DFT results

* 1T-SiTe$_2$, substitutional Pd impurity at the Si site, 1 of 9 replaced: rev-vdW-DF2 DOS within ~0.4 eV of E$_F$ 0.432 states/eV per atom
* Mn5Si3-type Y$_5$Si$_3$: MGGAC DOS within ~0.4 eV of E$_F$ 0.471 states/eV per atom
* Fe$_9$Co$_2$Pt (space group P4/mmm): PBEsol+SOC DOS within ~0.4 eV of E$_F$ 0.735 states/eV per atom, largest atomic spin magnetic moment 2.712 Bohr magnetons, maximum on-site orbital magnetic moment (absolute value) 0.101 Bohr magnetons
* Mg2GaGe (space group P21/m), neutral Ge vacancy, 32-atom cell: PBEsol DOS within ~0.4 eV of E$_F$ 0.282 states/eV per atom
* SrNi$_4$Sn$_2$ (space group I4/mcm): SG4 DOS within ~0.4 eV of E$_F$ 0.804 states/eV per atom
* Sc$_4$Ru$_7$Ge$_6$ (space group Im$\bar{3}$m), substitutional Si impurity at the Ge site, 1 of 12 replaced: LDA DOS within ~0.4 eV of E$_F$ 0.765 states/eV per atom
* La2Te5 (space group P21/m): r²SCAN+D3(BJ) DOS within ~0.4 eV of E$_F$ 0.214 states/eV per atom
* SrMg$_{11}$Pt (space group C2/m), substitutional Ca impurity at the Sr site, 1 of 4 replaced: r2SCAN DOS within ~0.4 eV of E$_F$ 0.462 states/eV per atom
* Sc4BiAs2 (space group P21/m): r²SCAN+D3(BJ) DOS within ~0.4 eV of E$_F$ 0.573 states/eV per atom
* ordered TaMoSe$_{3.5}$Te$_{0.5}$ (space group Pm), neutral antisite Se on the Mo sublattice (next to 6 Se), 24 atoms/cell: LDA DOS within ~0.4 eV of E$_F$ 0.509 states/eV per atom
* Ba$_2$AgCu (space group P$\bar{1}$), neutral Ag-site vacancy, 32 atoms/cell: r2SCAN DOS within ~0.4 eV of E$_F$ 0.750 states/eV per atom
* Ni3In (space group P63/mmc), Mo substituting for In, 1 in 6: PBEsol DOS within ~0.4 eV of E$_F$ 1.123 states/eV per atom, net spin magnetic moment per cell 0.000 Bohr magnetons, largest atomic spin magnetic moment 0.000 Bohr magnetons